Within r²SCAN, Zr₂HfSc₅ (space group Pbam) is found to have an average volume of scandium atoms by Bader partitioning of 16.2 Å³, an average volume of hafnium atoms by Bader partitioning of 37.0 Å³ and an average volume of zirconium atoms by Bader partitioning of 36.5 Å³.
Within r²SCAN, Bi₆PbO₁₂ (space group R3̄) is found to have an average volume of lead atoms by Bader partitioning of 14.1 Å³, an average volume of bismuth atoms by Bader partitioning of 17.7 Å³ and an average volume of oxygen atoms by Bader partitioning of 14.4 Å³.
Within r²SCAN, LiZrO₅P (space group C2/c) is found to have an average volume of lithium atoms by Bader partitioning of 3.5 Å³, an average volume of zirconium atoms by Bader partitioning of 10.1 Å³, an average volume of phosphorus atoms by Bader partitioning of 2.8 Å³ and an average volume of oxygen atoms by Bader partitioning of 16.9 Å³.
Al₂CuRu (space group Cmme) was studied in r²SCAN, where its average volume of ruthenium atoms by Bader partitioning equals 25.7 Å³, its average volume of copper atoms by Bader partitioning equals 14.8 Å³ and its average volume of aluminum atoms by Bader partitioning equals 6.1 Å³.
Within r²SCAN, GaMg₂Ca₃ (space group Cmmm) is found to have an average volume of calcium atoms by Bader partitioning of 17.0 Å³, an average volume of magnesium atoms by Bader partitioning of 37.9 Å³ and an average volume of gallium atoms by Bader partitioning of 44.2 Å³.
Within r²SCAN, VSe (space group P6₃/mmc) is found to have an average volume of vanadium atoms by Bader partitioning of 11.6 Å³ and an average volume of selenium atoms by Bader partitioning of 25.2 Å³.
PaRb₂I₂Br₄ (space group I4/mmm) was studied in r2SCAN+rVV10, where its average volume of rubidium atoms by Bader partitioning equals 32.1 Å³, its average volume of protactinium atoms by Bader partitioning equals 20.8 Å³, its average volume of iodine atoms by Bader partitioning equals 50.9 Å³ and its average volume of bromine atoms by Bader partitioning equals 41.4 Å³.
Within r2SCAN+rVV10, CsAgSnCl6 (space group P312) is found to have an average volume of cesium atoms by Bader partitioning of 38.8 Å³, an average volume of silver atoms by Bader partitioning of 19.7 Å³, an average volume of tin atoms by Bader partitioning of 12.5 Å³ and an average volume of chlorine atoms by Bader partitioning of 32.3 Å³.
Ti₆Ba₂O₁₃ (space group C2/m) was studied in r2SCAN+U, where its average volume of barium atoms by Bader partitioning equals 23.7 Å³, its average volume of titanium atoms by Bader partitioning equals 7.3 Å³ and its average volume of oxygen atoms by Bader partitioning equals 13.6 Å³.
Within r²SCAN, Ni₉Mn₂Cr (space group P4/mmm) is found to have an average volume of chromium atoms by Bader partitioning of 9.7 Å³, an average volume of manganese atoms by Bader partitioning of 10.0 Å³ and an average volume of nickel atoms by Bader partitioning of 11.5 Å³.
GaAgLa (space group C2/m) was studied in r²SCAN, where its average volume of lanthanum atoms by Bader partitioning equals 23.7 Å³, its average volume of silver atoms by Bader partitioning equals 24.9 Å³ and its average volume of gallium atoms by Bader partitioning equals 23.2 Å³.
RhNb₃ (space group Fm3̄m) was studied in r²SCAN, where its average volume of niobium atoms by Bader partitioning equals 15.7 Å³ and its average volume of rhodium atoms by Bader partitioning equals 19.8 Å³.